Simulation summary

Calculations on polar orthorhombic (Pca21) Hf0.5Zr0.5O2 with Ca on 6.25% of the cation sites and compensating vacancies on 3.12% of the O sites (clamped to the polar phase's (001) plane at -2% biaxial strain, in its own lowest orientation, one quasi-random Hf15Zr15Ca2O62 cell) with r2SCAN (remark: not checked against measurements) yield an energy difference from the polar Pca2_1 film, E − E_film(Pca2_1) of -24.1 meV per formula unit.
Calculations on a Si monovacancy near the interface between Si₂N₂O and Si(001) (5.0 Å into the Si from interface 2, at a site bonded to 4 Si) with HSE06 (remark: one site in one model; one charge is only metastable; a nearby site is lower; a lower state of another sort isn't counted; its rebonding leaves an atom further out short of a bond; not converged with the cell's size; this method missed its lab check) yield a +2/+1 CTL with respect to the VBM of Si of -0.07 eV, a thermodynamic transition level (+2/+1), energy below the conduction band minimum of Si of 1.19 eV, a thermodynamic transition level ε(+2/+1) relative to the valence band maximum of amorphous Si₂N₂O of 1.73 eV, a (+2/+1) charge transition level below the CBM of amorphous Si₂N₂O of 3.28 eV, a +1/0 CTL with respect to the VBM of Si of -0.05 eV and a thermodynamic transition level (+1/0), energy below the conduction band minimum of Si of 1.17 eV.
Calculations on GaN(0001) with NH₂ on three of every four top Ga atoms and NH₃ on the fourth, with adsorbed H₂O₂ (coverage 0.95 per nm², intact) with r²SCAN+rVV10 (remark: the slab has an unscreened polarization field) yield a shortest H···N hydrogen-bond distance (adsorbate O-H donor) of 1.70 Å, a largest change in O-H bond length on adsorption of 0.047 Å and a largest adsorption-induced change in O-O bond length of 0.004 Å.
Calculations on an O atom (bonded to 2 In and 1 Ga; 2.76 Å from the defect) at an O vacancy holding one H (charge -1; as H on metal; the missing O was bonded to 3 Ga; nearest metals Ga at 1.7 Å, Ga at 1.8 Å, Ga at 2.2 Å, In at 3.2 Å and Ga at 3.4 Å) in amorphous In-Ga oxide (In:Ga = 1:5) with LAK on r²SCAN geometries (remark: such values missed their lab check; a learned potential made the glass; metals trap two of the electrons, and in HSE06 such forms are almost never as stable as charge +1) yield a ¹⁷O quadrupole coupling constant (C_Q) of 4.80 MHz.
With HSE06 ΔSCF on r²SCAN geometries, we obtain for the O atom (of those within 4 Å) whose 1s level changes most at an O vacancy (charge +2) in amorphous InZnO_x (In/Zn = 2/1) (remark: not checked against measurements; a learned potential made the glass; without the cell's charged background, about 0.2 eV higher per unit of positive charge; some sites aren't minima in HSE06; some sites include a lasting rearrangement of the glass) an O 1s XPS binding energy shift from the oxygen average of the defect-free film, mean of the 9 sites coordinated to 3 In and 1 Zn of 0.34 eV and a site-averaged O 1s CLS in 4-fold indium coordination (12 sites, site BE minus mean O BE in the defect-free film) of 0.39 eV.
Calculations on the reaction SiMe3(NMe2) → SiMe3* + NMe2* (dissociative adsorption) on bare Ir(111) (1.02 nm² cell) with r²SCAN+rVV10 (remark: not checked against measurements) yield a reaction energy relative to the separated reactants, product at the best site found of -1.83 eV.
With r²SCAN with HSE06 band edges, we obtain for Cr on Zn's site in MgZnO2 (Pmc21) (an ordered alloy) (remark: an unsure finite-size correction; such peaks were too low in GaN; this method missed its lab check on levels) a peak emission energy Eem for hole capture at charge +1 (if radiative) of 0.76 eV.
With a mean-field microkinetic model on optB88-vdW//rev-vdW-DF2 (worse than guessing on published processes), we obtain for thermal ALD of NiAl on Al-terminated NiAl(100) from Ni(CH2CHCH2)2, then AlCl3, then H2 (doses: 10 Pa for 2 s then 100 Pa for 10 s then 100 Pa for 10 s, with 5 s purges) (remark: this model missed its lab check; growth from the precursor alone may be false; the model has no sink for the precursor's carbon, so any that stays limits growth; no growth of NiAl, with solid C favoured; that may be false, as this functional puts deposition too far uphill; not yet steady) a net number of Al atoms deposited per unit area per cycle at 300 °C of 0.00 atoms/nm² and a net number of Ni atoms deposited per unit area per cycle at 300 °C of 0.00 atoms/nm².
With r2SCAN, we obtain for a (101̄1) slab of Sc (P6₃/mmc) (17.6 Å slab, relaxed in the 1×1 cell, cut between atomic planes 2.10 Å apart, for the Sc atom 2.35 Å below the outermost atom) (remark: a lower, probably false magnetic state was set aside) an atomic displacement along the outward surface normal from the bulk-truncated position of 0.02 Å, an in-plane displacement from the bulk position of 0.01 Å and a shortest Sc-Sc interatomic distance of 3.143 Å.
Calculations on one Cu atom adsorbed on the Ag(111) slab with an applied equibiaxial tensile strain of 3% with RPBE (remark: not checked against measurements) yield an adatom migration barrier for hopping in the most favourable direction of 0.072 eV.
Calculations on an O atom (bonded to 2 Si at 1.60 Å with an angle of 152°; 2.6 Å from the defect's centre; 2.9 Å into the amorphous SiO2 from the SiO2/HfO2 interface nearest the channel's upper face) at interstitial O (charge 0; 1.1 Å into the amorphous SiO2 from the Si/SiO2 interface at the channel's upper face) in a stack of HfO₂/SiO₂ on a (001)-oriented silicon substrate with r²SCAN ΔSCF on HSE06 geometries (remark: atoms' shifts narrowly missed their lab check; one small model of the interface; atoms move off their sites) yield an O 1s core-level shift relative to the same atom in the defect-free structure of -0.01 eV.
With transition-state theory on r²SCAN+rVV10, we obtain for the reaction Ti-O + NH3 → Ti-NH2 + H-O of one molecule with one Ti-O bond in amorphous TiSi2O6 (at one 1.93 Å bond picked as typical, with the attacked Ti bonded to 5 O, and the leaving O to 3 Ti at angles of 92° and 128° to the bond) (remark: not checked against measurements; a learned potential made the glass; other bonds change too; includes the molecule's move from another atom, where it may react more easily; no tunnelling or back reaction) a log10 prefactor (s⁻¹, incl. ZPE term, 25 °C) of 13.9, a log10 prefactor (s⁻¹, incl. ZPE term, 400 °C) of 13.2 and a log10 prefactor (s⁻¹, incl. ZPE term, 900 °C) of 13.0.